{"compound": "pristine surface of amorphous InGaZnO₄", "system": "O atom (bonded to C, and to Zn of the surface) of intact adsorbed acetic acid, coverage 0.86 per nm²", "method": "PBEsol ΔSCF on r2SCAN+rVV10 geometries", "remark": "not checked against measurements; one small patch, and a learned potential made the glass; at best metastable, as a reacted form is lower", "chemical shift ΔEb of the oxygen 1s binding energy relative to oxygen bonded to carbon in AcOH vapour [eV]": -0.32}